When ZnTiN2 in Pna21 is calculated with HSE06 (on a learned potential's structures, which DFT didn't relax again where its forces were small, with any size correction from that potential's own relaxations, and in HSE06's lattice), the copper interstitial migration energy along the most favorable pathway (HSE06) is 0.31 eV.

When ScAlB2O6 in R-3 (ion: Cu, by: interstitial, directions: 1) is calculated with HSE06 (on a learned potential's structures, which DFT didn't relax again where its forces were small, with any size correction from that potential's own relaxations, and in HSE06's lattice), the copper interstitial migration energy along the most favorable pathway (HSE06) is 0.33 eV.

We ran HSE06 (on a learned potential's structures, which DFT didn't relax again where its forces were small, with any size correction from that potential's own relaxations, and in HSE06's lattice) on AlMg2NaO4 in Pmn2_1 (ion: Cu, by: interstitial, directions: 1) (remark: here with no correction for the supercell's size) and found that its copper interstitial migration energy along the most favorable pathway (HSE06) is 0.68 eV.

We ran a search for hops corrected in HSE06 (with a learned potential, which alone relaxed some or all structures) on Pt2La2O7 in Fd-3m (ion: Cu, by: interstitial, directions: 1) and found that its copper interstitial migration energy along the most favorable pathway (HSE06) is 1.62 eV.

We ran a search for hops corrected in HSE06 (with a learned potential, which alone relaxed some or all structures) on Si39C41 in I-4 (ion: Cu, by: interstitial, directions: 1) (remark: here with no correction for the supercell's size) and found that its copper interstitial migration energy along the most favorable pathway (HSE06) is 2.07 eV.

When alpha-Fe2O3 in R-3c (ion: Cu, by: interstitial, directions: 1) is calculated with a search for hops corrected in HSE06 (with a learned potential, which alone relaxed some or all structures) (remark: here with no correction for the supercell's size), the copper interstitial migration energy along the most favorable pathway (HSE06) is 1.54 eV.

We ran a search for hops corrected in HSE06 (with a learned potential, which alone relaxed some or all structures) on Mg3Lu2O6 in Fddd (ion: Cu, by: interstitial, directions: 1) and found that its copper interstitial migration energy along the most favorable pathway (HSE06) is 4.36 eV.

When V3Si2O8 in Cmce is calculated with HSE06 (on a learned potential's structures, which DFT didn't relax again where its forces were small, with any size correction from that potential's own relaxations, and in HSE06's lattice), the copper interstitial migration energy along the most favorable pathway (HSE06) is 1.30 eV.

We ran a search for hops corrected in HSE06 (with a learned potential, which alone relaxed some or all structures) on ilmenite-type MnGeO3 in R-3 (ion: Cu, by: interstitial, directions: 1) and found that its copper interstitial migration energy along the most favorable pathway (HSE06) is 0.88 eV.

When Sc2Ti2O7 in C2/m is calculated with HSE06 (on a learned potential's structures, which DFT didn't relax again where its forces were small, with any size correction from that potential's own relaxations, and in HSE06's lattice), the copper interstitial migration energy along the most favorable pathway (HSE06) is 0.38 eV.

We ran a search for hops corrected in HSE06 (with a learned potential, which alone relaxed some or all structures) on Mn2Dy2O7 pyrochlore (ion: Cu, by: interstitial, directions: 1) and found that its copper interstitial migration energy along the most favorable pathway (HSE06) is 1.99 eV.

When GaCrRh2O6 in C2/c (ion: Cu, by: interstitial, directions: 1) is calculated with HSE06 (on a learned potential's structures, which DFT didn't relax again where its forces were small, with any size correction from that potential's own relaxations, and in HSE06's lattice), the copper interstitial migration energy along the most favorable pathway (HSE06) is 1.77 eV.

When TiFeO3 in P-1 (ion: Cu, by: interstitial, directions: 1) is calculated with a search for hops corrected in HSE06 (with a learned potential, which alone relaxed some or all structures), the copper interstitial migration energy along the most favorable pathway (HSE06) is 0.66 eV.

We ran a search for hops corrected in HSE06 (with a learned potential, which alone relaxed some or all structures) on ScBO3 in Cmcm and found that its copper interstitial migration energy along the most favorable pathway (HSE06) is 1.63 eV.

We ran a search for hops corrected in HSE06 (with a learned potential, which alone relaxed some or all structures) on pyrochlore Sc2Mn2O7 (ion: Cu, by: interstitial, directions: 1) and found that its copper interstitial migration energy along the most favorable pathway (HSE06) is 1.75 eV.

We ran a search for hops corrected in HSE06 (with a learned potential, which alone relaxed some or all structures) on andalusite (Al2SiO5) (ion: Cu, by: interstitial, directions: 1) and found that its copper interstitial migration energy along the most favorable pathway (HSE06) is 3.45 eV.

We ran HSE06 (on a learned potential's structures, which DFT didn't relax again where its forces were small, with any size correction from that potential's own relaxations, and in HSE06's lattice) on SrTa2O6 in Pnma and found that its copper interstitial migration energy along the most favorable pathway (HSE06) is 0.73 eV.

When Y2BaO4 in Pnma (ion: Cu, by: interstitial, directions: 1) is calculated with a search for hops corrected in HSE06 (with a learned potential, which alone relaxed some or all structures), the copper interstitial migration energy along the most favorable pathway (HSE06) is 0.82 eV.

When Th3N4 in I-43d (ion: Cu, by: interstitial, directions: 1) is calculated with HSE06 (on a learned potential's structures, which DFT didn't relax again where its forces were small, with any size correction from that potential's own relaxations, and in HSE06's lattice) (remark: here with no correction for the supercell's size), the copper interstitial migration energy along the most favorable pathway (HSE06) is 0.91 eV.

We ran a search for hops corrected in HSE06 (with a learned potential, which alone relaxed some or all structures) on Lu2Sn2O7 in Fd-3m (ion: Cu, by: interstitial, directions: 1) and found that its copper interstitial migration energy along the most favorable pathway (HSE06) is 1.71 eV.

We ran HSE06 (on a learned potential's structures, which DFT didn't relax again where its forces were small, with any size correction from that potential's own relaxations, and in HSE06's lattice) on norbergite-type Al3BO6 (ion: Cu, by: interstitial, directions: 1) and found that its copper interstitial migration energy along the most favorable pathway (HSE06) is 1.41 eV.

We ran HSE06 (on a learned potential's structures, which DFT didn't relax again where its forces were small, with any size correction from that potential's own relaxations, and in HSE06's lattice) on corundum-type Ga2O3 and found that its copper interstitial migration energy along the most favorable pathway (HSE06) is 1.37 eV.